With r2SCAN on r2SCAN+rVV10 geometries, we obtain for Zn_In-substituted γ-InSe (R3m) at an Zn fraction of 3.12% on the In site, 5.3×10²⁰ cm⁻³ (bulk layered crystal, periodic neutral dopants, site beside 3 Se and 1 In (lower half of its layer, along z), undoped r2SCAN+rVV10 lattice, site symmetry 3m, no SOC) (remark: the same calculation in HSE06 missed its lab check; another form is close in energy, and other methods may prefer it) a calculated band-gap change ΔEg for jellium hole doping of the pure host to the same carrier concentration of 0.017 eV, a blue shift of the absorption edge of the undoped host at the same hole concentration in jellium of 0.627 eV, a m*h,opt of the undoped host at matched carrier density with jellium compensation of 0.551 m0 and an unscreened plasma energy of the undoped host at the same hole concentration with a jellium background of 1.15 eV. With HSE, we obtain for substitutional magnesium on the aluminum site adjacent to substitutional yttrium on the aluminum site in sapphire (alumina) (charge 0, spin 1/2, about C1 symmetry, nucleus: Al with 6 O at 1.85 to 1.96 Å, 1.96 Å from the atom with the most spin) an e²qQ/h of ²⁷Al of 5.11 MHz, an EFG asymmetry (Vxx − Vyy)/Vzz of 0.57, a local spin population from Voronoi analysis of 0.001 electrons, a net s-electron spin within the atom's projector augmented-wave sphere of -0.001 electrons and a d-orbital spin population in the atom's PAW sphere of 0.001 electrons. Calculations on a surface N atom (bonded to 5 Ta, and to Si of the adsorbate; 0.6 Å below the adsorbate-free surface's top heavy atom) beside intact adsorbed Si2H6 on bare cubic TaN(100), distorted (coverage 0.65 per nm²) with r2SCAN ΔSCF on r2SCAN+rVV10 geometries (remark: its lab check passed, but had no case like this; the thin slab distorts; the surface is metastable, as it has a lower form; the slab is probably too thin, so it may be 0.4 eV off; at best metastable, as a reacted form is lower) yield a N 1s core-level binding energy (CLBE, Fermi-level reference, aligned to one measured peak) of 397.90 eV, a ΔBE(N 1s) vs. the substrate peak of -0.52 eV, an initial-state term of ΔEB(N 1s) relative to the substrate line of -0.74 eV and a final-state (screening) contribution to the N 1s binding energy shift from the substrate line of 0.22 eV. Calculations on the reaction Ca(CO)* + 2 F* → Ca vacancy + CaF2(CO)(g) at a top Ca atom (originally bonded to 7 F) on (111) CaF2 surface (surface unit cell of 1.52 nm²) with HSE06-D3(BJ)//r2SCAN+rVV10 (remark: not checked against measurements) yield a desorption energy of the etching product of 6.36 eV. With r2SCAN with semicore states, we obtain for an O atom (bonded to 3 Ga at 1.81 to 1.96 Å) in amorphous GaZnO_x (Ga/Zn = 5/1) (quenched sample no. 4, free of defects) (remark: such values missed their lab check; a learned potential made the glass) an oxygen-17 quadrupolar coupling C_Q of 5.22 MHz. With harmonic transition-state theory on rev-vdW-DF2, we obtain for CHCHCHCHCC(a) → CCHCHCHCC(a) + H(a) on the Rh(100) facet (remark: this method missed its lab check on barriers) a log10 of the forward rate constant in s⁻¹ at 200 °C of 8.2, a log10 of the forward rate constant in s⁻¹ at 300 °C of 9.2, a log10 of the forward rate constant in s⁻¹ at 400 °C of 9.8 and a log₁₀(k_−1/s⁻¹), reverse step, per site with θ = 1 for each reacting adsorbate, T = 300 °C of 6.1. Calculations on the band of the rock of CH3 bonded to C (mixed with the C-C stretch of CH3 bonded to C; the 2nd highest in wavenumber of 3 such; 3 modes per cell) at the reacting site after the step N-H* + Hf(NEtMe)4 → N-Hf(NEtMe)3* + HNEtMe on NH2-terminated α-cristobalite SiO2(101) (4.9 NH2/nm²) (1.6 nm² supercell) with rev-vdW-DF2 (remark: not checked against measurements; one of several forms of this termination; the product may have lower forms) yield an IR band intensity per simulation cell (electric field along the surface normal) of 11 km/mol. With r²SCAN, we obtain for substitutional palladium on the aluminum site in monoclinic YAl3N4 (space group Cm) (chemically ordered alloy, 2a site, 4 N neighbors, mean bond length 1.95 Å) (remark: this charge state isn't settled) a net atomic charge of Pd from Bader analysis, defect charge state +1 of 0.77 e and a net atomic charge of Pd from Bader analysis, defect charge state -1 of 0.45 e. Calculations on V_O + 2 H near the m-HfO2(001)/a-SiO2 interface (defect depth 0.2 Å from interface 1, host m-HfO2) with HSE (remark: one site in one model; not checked against measurements) yield a binding energy against dissociation into 2 free H atoms (positive = bound), with charge 0 conserved of 5.39 eV, a binding energy against dissociation into 2 free H atoms (positive = bound), with charge -1 conserved of 5.45 eV, a binding energy against dissociation into 2 free H atoms (positive = bound), with charge -2 conserved of 6.14 eV and a binding energy (positive if bound) relative to 2 free H atoms (Fermi level at the CBM of monoclinic HfO2) of 6.14 eV. With r2SCAN with semicore states, we obtain for an O atom (bonded to 4 Zn at 1.92 to 1.99 Å) in amorphous InZnO_x (In/Zn = 1/5) (quenched sample no. 4, free of defects) (remark: such values missed their lab check; a learned potential made the glass) an oxygen-17 quadrupolar coupling C_Q of 2.51 MHz. With HSE, we obtain for substitutional scandium on the hafnium site adjacent to interstitial hydrogen in monoclinic hafnium oxide (space group P2_1/c) (charge -1, spin 1/2, about C1 symmetry, nucleus: Hf with 7 O at 2.08 to 2.24 Å, 3.34 Å from the atom with the most spin) (remark: hardly checked against measurements for such a metal; this charge is never the stable one; the orbital term is left out, and may be large; the isotropic part lacks core polarization) a ¹⁷⁷Hf Fermi contact hyperfine interaction of -13.6 MHz and a ¹⁷⁷Hf dipolar HFC A_dip (A∥ = A_iso + 2A_dip) of 4.54 MHz. With ωB97X-D3(BJ), we obtain for the gas-phase ligand exchange Rh(hfac)(CO)2 + AlCl3 → RhCl(CO)2 + Al(hfac)Cl2 (hfac: hexafluoroacetylacetonate) an interatomic distance R(Rh-Cl) of the newly created bond in the first product of 2.24 Å, a Rh–Cl Mayer bond order in the first product (new bond) of 0.84, a q_Hirshfeld(Rh) in product 1 of 0.27 e, a newly formed Al–O bond distance in product 2 of 1.83 Å, an Al–O Mayer bond order in the second product (new bond) of 1.45 and an Al Hirshfeld charge (product 2) of 0.49 e. Calculations on the surface reaction cyclo[CH(O)CHCHCHCHCH](ads) → cyclo[CCHCH(O)CHCHCH](ads) + H(ads) on W(110) with RPBE//rev-vdW-DF2 (remark: not checked against measurements) yield a surface reaction energy ΔE, each adsorbate in its own cell of -0.48 eV. With ωB97M-V/SMD//B3LYP-D4, we obtain for the aqueous cleavage of the Si-N bond of Si(NH2)3-N(SiH3)2 (a cluster model of silicon nitride) by water (helped by H2PO4⁻) (3 further explicit waters, etchant at 1 mol/L, associative path) (remark: this method missed its lab check; another of the molecules may react from a side branch more easily; a lower path may exist; ωB97M-V's Si-N barriers are far below those from measured etch rates) a free energy of activation ΔG_act (25 °C, max. rise from reactants or any prior minimum) of 50.8 kJ mol⁻¹ and a log10 of the reaction rate per bond in 1/s from the Eyring equation at 25 °C with 1 M etchant of 3.9. Calculations on the reaction CH2CCHCCH* → CH2CCHCC* + H* on Al/Cu-terminated η2-CuAl(001) (axes b < c < a) with optB88-vdW//rev-vdW-DF2 (remark: the same calculation in rev-vdW-DF2 missed its lab check) yield an activation energy from the adsorbed reactant of 1.06 eV and an ETS relative to the gas-phase reactant of -2.19 eV. Calculations on an N atom (bonded to 3 Ga at 1.85 to 1.86 Å; 0.0 Å from the defect's centre; 1.1 Å into the GaN from the interface at the N face (000-1) of GaN) at an N dangling bond (backed by three Ga) (charge -1; 1.1 Å into the GaN from the interface at the N face (000-1) of GaN) in a stack of GaN(0001)–HfO2 interface structure with PBEsol ΔSCF on HSE06 geometries (remark: atoms' shifts narrowly missed their lab check; one small model of the interface) yield a N 1s core-level shift relative to the same atom in the defect-free structure of -1.89 eV, an initial-state term of ΔEB(N 1s) relative to the same atom in the defect-free model of -1.40 eV and a screening part of the defect-induced N 1s core-level shift (same atom, with vs. without the defect) of -0.49 eV.